Calculated properties

HSE03 predicts that GaMg (P-6m2) has a density of states N(E) averaged over approximately E_F ± 0.2 eV of 0.342 states/eV per atom and a ⟨v_F⟩ of 12.84 10⁵ m/s. r2SCAN meta-GGA gives BeZnS2 (P-4m2) (-1.5% uniaxial strain along [001]) an average transverse strain of 0.521 %.